DFT results

Formula; Symmetry; Case; Theory; Result
BaMgAlSn2; I-4m2; -; TASK; density of states within about 0.2 eV of the Fermi level 0.349 states/eV per atom
L21 YAu2In; -; -; SCAN; density of states within about 0.2 eV of the Fermi level 0.397 states/eV per atom
PtZrSe3Te; P3m1; -; vdW-DF3-opt2; density of states within about 0.2 eV of the Fermi level 0.212 states/eV per atom
B1 P1 Ta2; P6_3/mmc; -; HSE; "density of states within about 0.2 eV of the Fermi level 0.166 states/eV per atom; shear modulus (Hill average) 170.5 GPa; Young's modulus (Hill average) 413.6 GPa; elastic constant C11 402.1 GPa; elastic constant C12 128.8 GPa; elastic constant C13 161.2 GPa"
Ir2 Ta1 Ti5; P-4m2; -; LAK; density of states within about 0.2 eV of the Fermi level 1.020 states/eV per atom
NbCu; P4/mmm; on the lattice of NbPt; r²SCAN+SOC; "density of states within about 0.2 eV of the Fermi level 0.912 states/eV per atom; mean Fermi velocity 4.996 10⁵ m/s"
La3RuZn2; P4/mmm; -2.4% biaxial strain in the (001) plane, other dimensions held; HSE; "density of states within about 0.2 eV of the Fermi level 0.834 states/eV per atom; energy relative to the unstrained cell 11.48 meV/atom; mean in-plane stress, positive in tension -3.245 GPa"
As2 Au1 Ba2 In1; P-6m2; -; r²SCAN+SOC; density of states within about 0.2 eV of the Fermi level 0.532 states/eV per atom